C6H8CdN10O2 (Fdd2) by r2SCAN+rVV10 => specific isochoric heat capacity cv at T = 298 K 0.779 kJ/(kg K)